Calculated properties

LDA run on trigonal Zr4Si2CN [P-3m1, trigonal], on the lattice of Ti4Si2CN finished: density of electronic states g(E) within roughly 0.2 eV on either side of the Fermi level = 0.304 states/eV per atom
LDA run on hexagonal YLiO2 [P63/mmc, hexagonal] finished: electron effective mass = 0.49 m_e
LDA run on orthorhombic V3Pd6Zn2Cd [Cmmm, orthorhombic] finished: density of electronic states g(E) within roughly 0.4 eV on either side of the Fermi level = 0.714 states/eV per atom
PBEsol run on trigonal Ti5MoAl2C4 [P-3m1, trigonal] finished: volume per atom = 12.4 A^3/atom